{"compound": "C₂₀H₁₆Cl₄Cu₄N₄", "space_group": "P1̄", "method": "HSE06+D3(BJ)", "lowest optical phonon frequency at Γ (imaginary shown as negative) [cm-1]": 32.07}